Computed values

At the rev-vdW-DF2 level, the reaction NH3* → NH2* + H* on Mo(321) (remark: this method missed its lab check) shows a reaction barrier measured from the adsorbed reactant of 0.65 eV and a transition-state energy referenced to the vapour-phase reactant of -0.54 eV. At the r2SCAN+rVV10 level, bis(ethylcyclopentadienyl)ruthenium adsorbed on a full inhibitor layer of benzotriazole (bound by benzotriazole → C6H4N3* + ½ H2; 5.0 per nm²), less one molecule per cell, on TiN(100) (clean surface) (slab cell with a surface area of 1.78 nm²) (remark: not checked against measurements) shows a molecular ΔE_ads (negative for binding) of -0.68 eV.